Comparing methods with experiment: density

CsSb (P212121): lab: 4.58 g/cm³ (X-ray) | calculated: r2SCAN+D3 4.53 g/cm³; r2SCAN+rVV10 4.57 g/cm³
Rb2MnCl4 (I4/mmm): lab: 2.97 g/cm³ (K2NiF4 type, immersion); 2.96 g/cm³ (K2NiF4 type, pycnometry) | calculated: r2SCAN+rVV10 3.06 g/cm³; PBEsol 3.067 g/cm³; HSE06 2.902 g/cm³; r2SCAN 2.96 g/cm³; PBE 2.89 g/cm³
CsHoZnTe3 (Cmcm): lab: 5.847 g/cm³ (orthorhombic, 153 K, calculated from X-ray cell) | calculated: HSE06 5.59 g/cm³; r2SCAN 5.64 g/cm³; PBE 5.52 g/cm³; r2SCAN+rVV10 5.86 g/cm³
Ba(N3)2 (P21/m): lab: 3.22 g/cm³ | calculated: r2SCAN+rVV10 3.31 g/cm³; PBEsol 3.33 g/cm³; r2SCAN 3.23 g/cm³; HSE06 3.18 g/cm³